Simulation summary

| Crystal | Case | Functional | Remark | Result |
|---|---|---|---|---|
| H_i near the SiO2/GaN(1-100) interface | distance to interface 1 = 0.1 Å, in a-SiO2, CN(O) = 1 at q = +1, CN(Si) = 1 at q = -1 | HSE06 hybrid DFT | one site in one model; a metastable level; the H stays a proton, with its electrons on the stack's own atoms; this method missed its lab check | Fermi level position above the GaN VBM where the stable charge state changes between 0 and -1 2.47 eV; E_CBM(GaN) − ε(0/-1) 0.74 eV; Fermi level above the amorphous SiO2 VBM at which charge states 0 and -1 have equal formation energy 3.36 eV; energy from the 0/-1 transition level up to the amorphous SiO2 CBM 4.11 eV |
| oxygen vacancy near the Al2O3/GaN(0001) interface | depth 1.1 Å in a-Al2O3 from interface 2 with the N face (000-1) of GaN | HSE06 hybrid DFT | one site in one model; the glass itself may hold the carrier; the defect moves or rebonds away from this site; a lower structure may be missing; this method missed its lab check | Fermi level position above the GaN VBM where the stable charge state changes between +2 and 0 3.08 eV |
| nitrogen vacancy near the Si3N4/GaN(1-100) interface | interface 2, depth 4.1 Å into a-Si3N4, 3 silicon neighbors | HSE06 hybrid DFT | one site in one model; one charge is only metastable; this method missed its lab check | Fermi level position above the GaN VBM where the stable charge state changes between +1 and 0 3.88 eV; E_CBM(GaN) − ε(+1/0) -0.67 eV; Fermi level above the amorphous Si3N4 VBM at which charge states +1 and 0 have equal formation energy 2.94 eV; energy from the +1/0 transition level up to the amorphous Si3N4 CBM 1.51 eV; Fermi level position above the GaN VBM where the stable charge state changes between +1 and -1 3.81 eV; E_CBM(GaN) − ε(+1/-1) -0.60 eV |